Calculated properties

Calculations on Re incorporated on the Ta sublattice (site 2 of 2) in monoclinic strontium tantalum vanadium oxide (SrTa2V2O11) (Cm) (1 in every 4 substituted) with N12 (remark: doubtful: the moment doesn't fit the electron count, so bands are partly filled on this k-mesh) yield a total spin magnetic moment of the cell of 1.5 μ_B and a largest local magnetic moment (spin contribution) of 0.851 μ_B. With HSE06, we obtain for a neutral Pd-on-Si antisite in BaPdSnSi2 (I4mm) (25-atom cell) a density of electronic states g(E) within roughly 0.4 eV on either side of the Fermi level of 0.314 states/eV per atom. With PET-OMat-S (machine-learned potential), we obtain for orthorhombic hafnium zirconium molybdenum germanide (HfZr3Mo2Ge4) (Amm2) a G_VRH of 92.27 GPa, a Hill-averaged Young's modulus of 229.3 GPa, a frequency of the highest optical mode at Γ in the computed cell of 284.8 cm-1, an alloy formation enthalpy from the P4/mbm parent compounds Hf2MoGe2 and Zr2MoGe2 of 1.158 meV per atom, a Poisson's ratio νH in the Hill approximation of 0.243 and an isotropic aggregate VP of 5.599 km s⁻¹. With r2SCAN, we obtain for a neutral Xe interstitial in Ca2TiO4 (Fddd) (28-atom cell) a computed largest energy gap near the Fermi level of 4.077 eV and a computed ε(lowest unoccupied) − ε(highest occupied) of 4.077 eV. With MS0, we obtain for rhombohedral chromium molybdenum germanide (Cr3Mo3Ge2) (R32) a density of electronic states g(E) within roughly 0.4 eV on either side of the Fermi level of 0.634 states/eV per atom. Calculations on Pd10CdNi (C2/m) with r2SCAN+rVV10 (remark: doubtful: it includes the strain energy of another functional's geometry) yield an alloy formation enthalpy from the C2/m parent compounds Pd5Ni and Pd5Cd of 2.740 meV per atom. Calculations on the (100) facet of monoclinic zirconium titanium germanide (Zr2Ti3Ge4) (P2_1/c) (13.0-Å-thick slab) with HSE06 yield a density of electronic states g(E) within roughly 0.2 eV on either side of the Fermi level of 0.511 states/eV per atom. With MACE-MPA-0 (machine-learned potential), we obtain for rhombohedral NbAu2Ag intermetallic (R3m) a frequency of the lowest Γ-point optical mode (negative values denote imaginary frequencies) of 45.98 cm-1. With BLYP, we obtain for a neutral vacancy on the Ga sublattice (8-fold site) in tetragonal Ca2Pt4AgGa3 intermetallic (P-4m2) (relative to the pure elements, supercell of 30 atoms) (remark: doubtful: it includes the strain energy of another functional's geometry) a ΔEf of 0.6 eV. With LDA, we obtain for the (010) facet of monoclinic scandium sesquitelluride (Sc2Te3) (P2_1/m) (6.1-Å-thick slab) an E_vac − E_CBM of 4.7 eV. With LDA, we obtain for tetragonal AgCuB2S4 (I-4) a V/N of 14 Å3/atom. With PBEsol, we obtain for Si incorporated on the Ge sublattice in cubic manganese cobalt germanide (Mn2CoGe) (F-43m) (1 in every 8 substituted) (remark: doubtful) an energy of substitution of -0.9 eV. With vdW-DF-cx, we obtain for monoclinic strontium lanthanum aluminum germanide (Sr2LaAl2Ge4) (C2/m) a computed band gap Eg of 0.0 eV. With HSE06, we obtain for a neutral vacancy on the Pt sublattice (next to 8 Mg and 4 Pt) in tetragonal Mg2ZrPt3 intermetallic (P4/mmm) (relative to the pure elements, supercell of 24 atoms) (remark: doubtful: it includes the strain energy of another functional's geometry) a ΔEf of 1.9 eV. With mBEEF, we obtain for orthorhombic tungsten chromium boride (WCrB) (Pnma) a density of electronic states g(E) within roughly 0.4 eV on either side of the Fermi level of 0.599 states/eV per atom. With MS2, we obtain for the (100) surface of Al3BP3As (Pmm2) (9.2 Å film) a computed band gap Eg of 0.6 eV.